First-principles data

According to evGW0@r²SCAN, Na3HF2 (Immm) (+1.6% uniaxial strain along [001]) has a calculated VBM–CBM gap of 8.6 eV.